Calculated properties

1. Ir3PtNi2 (P3m1, trigonal): DFT-LDA (remark: doubtful) MAE per atom (> 0 for easy axis) 0.029 meV/atom, Ku 0.361 MJ/m³
2. CoPt2Fe (P4/mmm, tetragonal): DFT (PBEsol) (remark: doubtful) MAE per atom (> 0 for easy axis) 0.902 meV/atom, Ku 10.97 MJ/m³
3. CoPt2Pd (P4/mmm), on the lattice of CoPt2Ni: DFT (PBEsol) (remark: doubtful) MAE per atom (> 0 for easy axis) 1.197 meV/atom, Ku 14.90 MJ/m³
4. MnCoIn (I4mm, tetragonal): DFT (PBEsol) (remark: doubtful) MAE per atom (> 0 for easy axis) 0.047 meV/atom, Ku 0.523 MJ/m³